Simulation summary

bixbyite In2O3, As replacing O, overall spin moment 1 μB when the defect charge is +4, 0 μB when it is +3; HSE06 (remark: it has rearranged away from the named sites; one charge is never the lowest (negative U); such barriers missed their lab check, and real ones can be far lower); Marcus capture barrier (electron capture at charge +4) 0.01 eV